First-principles data

With HSE06 on r2SCAN geometries, we obtain for a Ga atom (bonded to 4 O; 2.94 Å from the defect) at interstitial H (charge -1; as H on metal; nearest metals In at 1.7 Å, Ga at 2.9 Å, In at 2.9 Å, Ga at 3.4 Å and Ga at 3.5 Å) in reduced-density amorphous InGaZnO4 (ρ = 5.53 g cm⁻³) (remark: such values missed their lab check; a learned potential made the glass; usually not the lowest form at this charge; includes a lasting rearrangement of the glass) a quadrupole coupling C_Q of ⁷¹Ga of 18.3 MHz.